First-principles data

Calculations on Te₅S (space group P1) with DFT-LDA (remark: doubtful: the cell and its end members may not have kept one structure) yield a mixing energy relative to S and Te in the P3221 structure of 38.41 meV atom⁻¹.